RPBE//r2SCAN+rVV10 run on amorphous ZrF4, reaction Zr* + 4 F* + 3 HNMe2(g) → Zr vacancy + ZrF(NMe2)3(g) + 3 HF(g) at a top Zr atom (originally bonded to 6 F), 1.39 nm² cell (remark: r2SCAN+rVV10 missed its lab check on which materials etch; one site of one small amorphous model) finished: overall reaction energy per atom removed = 5.18 eV